Computed values

r2SCAN meta-GGA gives Ba1 Ge2 P2 [R-3m] a rigidity modulus of 39 GPa and a Young's modulus E of 92 GPa.